## hexagonal AlN (space group No. 186), hexagonal wurtzite, stretched by the same strain along both axes in (0001), thickness unconstrained
RPBE results
in-plane Cauchy stress (σ_1 + σ_2)/2 under 10% biaxial strain: 11.8 GPa

## cubic Al (space group No. 225), isotropic in-plane tensile strain, (110) orientation, out-of-plane lattice spacing optimized
RPBE results
in-plane Cauchy stress (σ_1 + σ_2)/2 under 12% biaxial strain: 9.24 GPa